r2SCAN meta-GGA predicts that an O atom (bonded to 3 In and 1 Zn; 3.19 Å from the defect) at an O vacancy (charge 0; the missing O was bonded to 1 In and 3 Zn; nearest metals Zn at 1.6 Å, In at 1.6 Å, Zn at 2.2 Å, Zn at 2.8 Å and In at 3.3 Å) in amorphous InZnO_x (In/Zn = 1/2) (remark: not checked against measurements; a learned potential made the glass; it may ionize in a larger cell; with the core hole its sign may differ) has an initial-state O 1s core-level binding energy shift relative to the O average in the defect-free film of -0.03 eV and an initial-state ΔBE(O 1s) vs. the same atom without the defect of -0.26 eV.
r2SCAN meta-GGA predicts that an O atom (bonded to 2 In and 1 Ga; 2.87 Å from the defect) at interstitial H (charge +1; as a hydroxyl; nearest metals In at 2.4 Å, In at 2.6 Å, Ga at 2.8 Å, In at 2.8 Å and In at 3.0 Å) in amorphous In-Ga oxide (In:Ga = 3:1) (remark: not checked against measurements; a learned potential made the glass; includes a lasting rearrangement of the glass; without the cell's charged background, about 0.2 eV higher per unit of positive charge; with the core hole its sign may differ) has an initial-state O 1s core-level binding energy shift relative to the O average in the defect-free film of 0.25 eV and an initial-state ΔBE(O 1s) vs. the same atom without the defect of 0.05 eV.